{"compound": "otherwise clean Si(001)-2×1 with one Ge atom at the nearest like top-layer site not bonded to the site", "system": "reaction SiH2Cl* → SiHCl* + H* (decomposition of an adsorbed fragment; the group's H moves to a surface Si atom that is three or more bonds from its site, and its Si atom bonds to a surface Ge atom that is two bonds from its site) at the two atoms of one dimer (Si-SiH2Cl and Si-Cl), A = 2.36 nm² per surface cell", "method": "rev-vdW-DF2//r2SCAN+rVV10", "remark": "not checked against measurements; a bare dimer is flat rather than buckled in some state; the reference surface relaxed to a lower form", "energy of reaction [eV]": 0.01, "reaction energy to the product at the most stable site found [eV]": -0.76}
{"compound": "one adsorbed zirconium atom at a step with a triangular microfacet (B type) on the (111) surface of platinum", "method": "RPBE", "remark": "the adatom is metastable, as it's lower once it enters or rearranges the surface", "ΔE(terrace → step foot) [eV]": -0.951}
{"compound": "Si-Si bond of the silicon cluster model SiH₃-SiH₃ undergoing oxidation by H₂O₂ in aqueous solution", "system": "stepwise oxidation mechanism, 4 additional explicit waters, etchant concentration 1 mol/L", "method": "ωB97M-V/C-PCM//B3LYP-D4", "remark": "this method missed its lab check", "activation free energy at 25 °C (largest rise from the reactants or any earlier minimum) [kJ/mol]": 133.4, "decadic logarithm of the Eyring–Polanyi rate per bond in s⁻¹ at 25 °C with etchant at 1 mol dm⁻³": -10.6}
{"compound": "an O dangling bond (backed by one Si) near the interface of SiO2 on Si(111)", "system": "4.2 Å into the amorphous SiO2 from interface 1", "method": "r²SCAN", "remark": "one site in one model; one charge is only metastable; the defect moves or rebonds away from this site; its rebonding leaves an atom further out short of a bond; the same calculation in HSE06 missed its lab check", "thermodynamic charge-state transition energy (+1/0) from the top of the silicon valence band [eV]": -0.04}
{"compound": "(101) surface of α-cristobalite SiO₂ with 4.9 Q³ silanols per nm²", "system": "reaction Ge-O-H* + GaMe3 → Ge-O-GaMe2* + CH4 (next cycle's ligand exchange; following O-H* + GeCl4 → O-GeCl3* + HCl and then O-GeCl3* + H2O → O-GeCl2(OH)* + HCl and then O-GeCl2(OH)* + H2O → O-GeCl(OH)2* + HCl and then O-GeCl(OH)2* + H2O → O-Ge(OH)3* + HCl; the grafted Ge is bonded to one O of the surface), in-plane supercell area of 1.63 nm²", "method": "transition-state theory on rev-vdW-DF2//r2SCAN+rVV10", "remark": "r2SCAN+rVV10 missed its lab check on barriers", "log10 k for the surface reaction of the adsorbed reactant (k in s⁻¹, 300 °C)": 7.6, "log10 k for the surface reaction of the adsorbed reactant (k in s⁻¹, 400 °C)": 8.4}
{"compound": "uncovered (110) face of tungsten", "system": "C atom (bonded to O and Ru, and to 2 W of the surface) of intact adsorbed RuCpEt(CO)2, 0.88 nm⁻² coverage", "method": "RPBE ΔSCF on r2SCAN+rVV10 geometries", "remark": "not checked against measurements", "core-level C 1s binding-energy shift (relative to C bonded to O and Ru in gaseous RuCpEt(CO)2, after adding the adsorbate-free surface's work function) [eV]": -3.00}
{"compound": "silicon carbide", "space_group": "F4̄3m", "system": "C-site P in the core of the 30° C-core Shockley partial, Burgers vector 1/6⟨112⟩, line along ⟨110⟩, glide plane (111), core structure: glide set, with its core atoms paired along the line, one defect per 12.3 Å of line", "method": "HSE06 on r2SCAN geometries", "remark": "the same calculation in r2SCAN missed its lab check in Si", "defect–dislocation binding energy for q = +1, positive for attraction [eV]": 1.24}
{"compound": "otherwise clean AlSb(110)", "system": "reaction C2H5* + H* → C2H6(g) (recombinative desorption) at two bonded surface atoms (Al-C2H5 and Sb-H), 1.61 nm² cell", "method": "ωB97M-V//r2SCAN+rVV10", "remark": "not checked against measurements", "reaction energy including product desorption [eV]": -0.01, "reaction energy to the adsorbed products, before desorption [eV]": -0.35, "desorption energy of the volatile product [eV]": 0.34}
{"compound": "HZO", "space_group": "Pc", "system": "Si_Hf–La_Zr pair, polar orthorhombic phase, Hf and Zr in alternate (001) planes, charge -1, C1 symmetry, local vibrational mode: the 3rd highest of 3", "method": "r²SCAN", "remark": "may lie within the host's longitudinal optical band", "fraction of the mode's kinetic energy localized on the defect's Si atom": 0.16, "mode kinetic energy fraction on O at 1.69 Å from the defect Si atom (higher value of 2 such neighbors)": 0.10, "fractional contribution to the mode's kinetic energy from the smaller contributor of 2 oxygen atoms 1.69 Å from the defect's silicon": 0.09, "fractional contribution to the mode kinetic energy from an O atom in the neighbourhood of the defect": 0.04, "fractional contribution to the kinetic energy of the mode from one oxygen atom located 1.66 Å from the defect silicon": 0.04, "fractional contribution to the kinetic energy of the mode from one oxygen atom located 1.68 Å from the defect silicon": 0.03}
{"compound": "gas-phase ion-pair formation e⁻ + LaCl3(PMe3) → LaCl2(PMe3)⁺ + Cl⁻ + e⁻", "method": "B2GP-PLYP-D3(BJ)//ωB97X-D3(BJ)", "remark": "not checked against measurements", "0 K thermochemical threshold energy [eV]": 7.06}
{"compound": "Pd2Si", "space_group": "P-62m", "system": "Cr migration by the vacancy mechanism, on Pd's site, paired with a vacancy of Pd, rich limits set by the pure elements or spontaneous vacancies, ignoring other compounds", "method": "PBEsol on r2SCAN geometries", "remark": "the same calculation in r2SCAN missed its lab check; diffusion in real samples may be far faster", "E_a for diffusion, equilibrium c_v, Pd-rich [eV]": 2.97, "E_a for diffusion, equilibrium c_v, Si-rich [eV]": 1.82}
{"compound": "pristine Cu₂O (111) facet", "system": "C atom (in C13H17HfO; bonded to H, 2 C and Hf; one of 8 alike) of reacted Hf(MeCp)2Me(OMe) (split into C13H17HfO (on O) and CH3 (on Cu)), 0.81 nm⁻² coverage", "method": "PBEsol ΔSCF on r2SCAN+rVV10 geometries", "remark": "its lab check passed, but had no case like this; another termination may be more stable; the surface is metastable, as it has a lower form; includes a rearrangement of the slab; other products may be lower", "C 1s binding energy (referenced to the vacuum level of the adsorbate-free surface, calibrated to one measured line) [eV]": 289.83}
{"compound": "gallium(III) arsenide", "system": "Hᵢ–Ga_As pair, ground-state structure at each charge state q", "method": "HSE", "V_rel (q = -1, E_F = VBM) [Å^3]": 11.8, "relaxation volume (charge state -1, electron reservoir at the CBM) [Å^3]": -7.1, "(dE_f/dε_∥)_min over orientations, (001) biaxial strain, tension positive, q = -1, E_F = E_VBM [meV/%]": -66, "largest (most positive) strain derivative of the formation energy among defect orientations, (001) biaxial tension, charge state -1, Fermi level at the valence band maximum [meV/%]": -59, "rate of change of the formation energy with uniaxial-stress tensile strain along [110], q = -1, Fermi energy at the valence band edge, lowest value over orientations [meV/%]": -35, "max. dE_f/dε over orientations (uniaxial stress ∥ [110], tensile ε > 0, q = -1, E_F = E_VBM) [meV/%]": -25}
{"compound": "the reaction MoO2(acac)2* → MoO(acac)2* + O* on Mo(321)", "system": "acac: acetylacetonate", "method": "optB88-vdW//rev-vdW-DF2", "remark": "the same calculation in rev-vdW-DF2 missed its lab check; the barrier may be far too high, as the path may not begin at the reactant's lowest pose", "activation energy from the adsorbed reactant [eV]": 0.64, "transition-state energy relative to the gas-phase reactant [eV]": -6.33}
{"compound": "Al(CH₃)₂Cl on Al/Cu-terminated θ-CuAl₂(101)", "method": "detailed balance with unit sticking on RPBE//rev-vdW-DF2", "remark": "the same calculation in rev-vdW-DF2 missed its lab check on binding energies", "base-10 logarithm of the desorption rate constant in s⁻¹ at 200 °C": 12.6, "base-10 logarithm of the desorption rate constant in s⁻¹ at 300 °C": 13.3, "base-10 logarithm of the desorption rate constant in s⁻¹ at 400 °C": 13.7}
{"compound": "monoclinic hafnia", "system": "Hᵢ–Sc_Hf pair, charge -1, spin 1/2, about C1 symmetry, nucleus: Hf with 7 O at 2.04 to 2.26 Å, 5.79 Å from the atom with the most spin", "method": "PBEsol on HSE06 geometries", "remark": "hardly checked against measurements for such a metal; this charge is never the stable one; the orbital term is left out, and may be large; the isotropic part lacks core polarization", "¹⁷⁷Hf isotropic hyperfine parameter a_iso [MHz]": 23.2, "¹⁷⁷Hf dipolar HFC A_dip (A∥ = A_iso + 2A_dip) [MHz]": -0.55}
{"compound": "α-aluminum oxide", "system": "N_O–Ge_Al pair, charge +1, spin 1/2, about C1 symmetry, nucleus: O with 3 Al at 1.89 to 2.01 Å and 1 Ge at 1.96 Å, 2.69 Å from the atom with the most spin", "method": "DD-PBE0 on HSE06 geometries", "isotropic ¹⁷O hyperfine constant A_iso [MHz]": -3.06, "¹⁷O anisotropic HFCC A_aniso (A∥ = A_iso + 2A_aniso) [MHz]": -3.45, "¹⁷O quadrupole coupling constant [MHz]": 2.92, "Voronoi atomic spin population ρ [electrons]": 0.017}
{"compound": "cubic yttria", "system": "Hᵢ–Ge_Y pair, charge -1, spin 1/2, on the Y site with 6 O at a mean 2.28 Å, about C1 symmetry, nucleus: O with 1 Ge at 1.93 Å and 3 Y at 2.24 to 2.41 Å, 1.93 Å from the atom with the most spin", "method": "r2SCAN on HSE06 geometries", "remark": "this charge is never the stable one; in a test radical the isotropic part was over 25% off the all-electron value", "isotropic ¹⁷O hyperfine constant A_iso [MHz]": -10.6, "¹⁷O anisotropic HFCC A_aniso (A∥ = A_iso + 2A_aniso) [MHz]": -7.99}
{"compound": "SiH3Cl adsorbed on Ni/Si-terminated NiSi(111) precovered with 1.3 iPr-amd per nm²", "system": "1.54 nm² cell, iPr-amd: N,N'-diisopropylacetamidinate", "method": "rev-vdW-DF2", "remark": "this method missed its lab check on clean surfaces; an adsorbed state may be short-lived; the clean surface's cell may differ in width", "change in E_ads with respect to the pristine surface (positive = less strongly bound) [eV]": -0.13}
{"compound": "wurtzite AlN", "space_group": "P63mc", "system": "Ga on Al's site next to a vacancy of Al, net spin 2 μB at charge +1 and 3 μB at charge 0", "method": "HSE", "remark": "may be a broken-symmetry spin state", "generalised configuration coordinate offset ΔQ between the +1 and 0 charge states [amu^½ Å]": 0.93, "largest atomic displacement between the +1 and 0 charge states [Å]": 0.07}
{"compound": "gallium(III) nitride", "system": "Va_N–Mg_Ga pair, spin-polarized, total moment 0 μB at charge state +2 and 1 μB at charge state +1", "method": "HSE", "remark": "one charge is never the lowest (negative U); such energies were too low in their lab check", "vertical emission energy for radiative electron capture at charge state +2 [eV]": 1.40, "vertical photoionisation energy for hole release from charge state +2 [eV]": 1.81}
{"compound": "gallium zinc oxide (amorphous, 5 Ga per 1 Zn)", "system": "Ga atom (bonded to 4 O; 3.01 Å from the defect) at an O vacancy (charge 0; the missing O was bonded to 2 Ga and 1 Zn; nearest metals Ga at 1.6 Å, Ga at 1.7 Å, Zn at 2.6 Å, Ga at 3.0 Å and Ga at 3.3 Å)", "method": "r²SCAN", "remark": "not checked against measurements; a learned potential made the glass; with the core hole its sign may differ", "Ga 1s binding energy shift without final-state effects, relative to the Ga average in the defect-free film [eV]": -0.08, "initial-state chemical shift of the Ga 1s XPS binding energy from the same atom's defect-free value [eV]": -0.15}
{"compound": "gaseous W(CO)3", "system": "name: tricarbonyltungsten", "method": "B2GP-PLYP-D3(BJ)//ωB97X-D3(BJ)", "remark": "this method's mean absolute error is over its lab check's limit", "AEA [eV]": 1.85}
{"compound": "the reaction Al(CH3)3* → Al(CH3)2* + CH3* on Rh(111) precovered with 1.9 acac per nm²", "system": "1.57 nm² cell, acac: acetylacetonate", "method": "r2SCAN+rVV10//rev-vdW-DF2", "remark": "the same calculation in rev-vdW-DF2 missed its lab check on clean surfaces' barriers; the slab's lower magnetic state isn't used; the clean surface's cell may differ in width", "change in transition-state energy from the clean surface, with both energies relative to the gas [eV]": 0.48}